At the AM05 level, Sc4Bi3Te (space group Cmmm, no. 65) shows an electronic DOS in a window of about ±0.2 eV centered on the Fermi energy of 0.364 states/eV per atom.
At the TM level, MoAl3 (space group P63/mmc, no. 194) shows an electronic DOS in a window of about ±0.2 eV centered on the Fermi energy of 0.704 states/eV per atom.
According to GGA-PBEsol, Ba2SrRuO6 (space group Fm-3m, no. 225) has an electronic DOS in a window of about ±0.2 eV centered on the Fermi energy of 0.525 states/eV per atom, a spin polarisation in the vicinity of the Fermi level of 83.00 %, a stiffness matrix element C11 of 233.0 GPa, a stiffness matrix element C12 of 54.96 GPa, a stiffness matrix element C44 of 10.33 GPa and a largest single-site spin moment (m_max) of 1.207 μ_B.
At the AM05 level, Ni6PtPd (space group Fm-3m) shows an electronic DOS in a window of about ±0.2 eV centered on the Fermi energy of 1.649 states/eV per atom, a spin polarisation in the vicinity of the Fermi level of -74.37 % and a largest single-site spin moment (m_max) of 0.668 μ_B.
According to HSE, La2In2Ge2O (space group I4/mmm) has an electronic DOS in a window of about ±0.2 eV centered on the Fermi energy of 0.372 states/eV per atom.
At the M06-SX level, AgPdSn (space group F-43m, no. 216) shows an electronic DOS in a window of about ±0.2 eV centered on the Fermi energy of 0.343 states/eV per atom and a mean Fermi velocity ⟨v_F⟩ of 13.07 10⁵ m/s.
At the WC level, AgCu8 (space group P-31m, no. 162) (+0.5% uniaxial strain along [1-100]) (remark: doubtful: the k-mesh, or the interpolation on it, may be too coarse) shows an electronic DOS in a window of about ±0.2 eV centered on the Fermi energy of 0.255 states/eV per atom.
According to GGA-PBEsol, TaTi4W5 (space group P4/mmm, no. 123) has an electronic DOS in a window of about ±0.2 eV centered on the Fermi energy of 1.422 states/eV per atom, a stiffness matrix element C11 of 278.8 GPa, a stiffness matrix element C12 of 174.5 GPa, a stiffness matrix element C13 of 183.9 GPa, a stiffness matrix element C33 of 280.8 GPa and a stiffness matrix element C44 of 49.22 GPa.
According to GAM, NbCo4Pt (space group F-43m, no. 216) (+3% biaxial strain in the (001) plane, other dimensions held) has an electronic DOS in a window of about ±0.2 eV centered on the Fermi energy of 1.482 states/eV per atom, a spin polarisation in the vicinity of the Fermi level of -73.96 % and a largest single-site spin moment (m_max) of 1.766 μ_B.
At the r²SCAN level, MoFe3 (space group P63/mmc, no. 194) (remark: doubtful: it relaxed to a cell whose proportions differ from the given one's by over 8%) shows an electronic DOS in a window of about ±0.2 eV centered on the Fermi energy of 0.749 states/eV per atom, a spin polarisation in the vicinity of the Fermi level of -58.51 % and a largest single-site spin moment (m_max) of 2.243 μ_B.
According to PBEsol+SOC, Fe7Pd (space group I4/mmm, no. 139) has an electronic DOS in a window of about ±0.2 eV centered on the Fermi energy of 0.733 states/eV per atom, a largest single-site spin moment (m_max) of 2.702 μ_B and a magnitude of the largest atomic orbital magnetic moment of 0.056 μ_B.
At the r²SCAN level, RuCuAl3 (space group I4mm, no. 107) shows an electronic DOS in a window of about ±0.2 eV centered on the Fermi energy of 0.232 states/eV per atom.
At the WC level, Y5BSe4 (space group I4/m, no. 87) shows an electronic DOS in a window of about ±0.2 eV centered on the Fermi energy of 0.342 states/eV per atom.
According to r²SCAN, Y3Ni2MnAl3 (space group P-62m, no. 189) has an electronic DOS in a window of about ±0.2 eV centered on the Fermi energy of 0.648 states/eV per atom, a spin polarisation in the vicinity of the Fermi level of 15.20 % and a largest single-site spin moment (m_max) of 3.424 μ_B.
At the GGA-PBEsol level, LaNi (space group Cmcm, no. 63) (+2% biaxial strain in the (001) plane) shows an electronic DOS in a window of about ±0.2 eV centered on the Fermi energy of 0.872 states/eV per atom, a mean Fermi velocity ⟨v_F⟩ of 3.829 10⁵ m/s, an energy difference ΔE with respect to the unstrained lattice of 2.894 meV per atom and an avg. in-plane stress (+ = tension) of 1.006 GPa.
According to AM05, Bi2FeScO6 (space group P4/mmm, no. 123) (on the lattice of Bi2FeAlO6) has an electronic DOS in a window of about ±0.2 eV centered on the Fermi energy of 0.418 states/eV per atom, a spin polarisation in the vicinity of the Fermi level of -77.98 % and a largest single-site spin moment (m_max) of 1.213 μ_B.
At the r²SCAN level, NbPtS3Se (space group P3m1, no. 156) shows an electronic DOS in a window of about ±0.2 eV centered on the Fermi energy of 0.381 states/eV per atom.
At the r²SCAN level, Ta3CoNi2Si3 (space group P3m1, no. 156) (remark: doubtful: the average over energy may be far from the value at the Fermi level itself, and can even change the other way) shows an electronic DOS in a window of about ±0.2 eV centered on the Fermi energy of 0.428 states/eV per atom.
According to r²SCAN, Hf3Zr3GeSi2 (space group P-62m, no. 189) (+0.5% biaxial strain in the (11-20) plane) (remark: doubtful) has an electronic DOS in a window of about ±0.2 eV centered on the Fermi energy of 0.495 states/eV per atom.
According to GGA-PBEsol, LiRu2P (space group Cmcm, no. 63) has an electronic DOS in a window of about ±0.2 eV centered on the Fermi energy of 0.386 states/eV per atom.
At the r²SCAN level, Cu3AgIn5 (space group I-4m2, no. 119) (+1.5% shear strain between [001] and [100]) shows an electronic DOS in a window of about ±0.2 eV centered on the Fermi energy of 0.307 states/eV per atom, an energy difference ΔE with respect to the unstrained lattice of 0.377 meV per atom and a shearing stress of 0.391 GPa.
According to GGA-PBEsol, Hf2NbMo3 (space group R-3m, no. 166) (-1% biaxial strain in the (0001) plane) has an electronic DOS in a window of about ±0.2 eV centered on the Fermi energy of 0.598 states/eV per atom, an energy difference ΔE with respect to the unstrained lattice of 4.018 meV per atom and an avg. in-plane stress (+ = tension) of -3.322 GPa.
At the HSE03 level, HfMnC (space group P-62m, no. 189) shows an electronic DOS in a window of about ±0.2 eV centered on the Fermi energy of 0.191 states/eV per atom.
According to WC, VB4 (space group Immm) has an electronic DOS in a window of about ±0.2 eV centered on the Fermi energy of 0.328 states/eV per atom.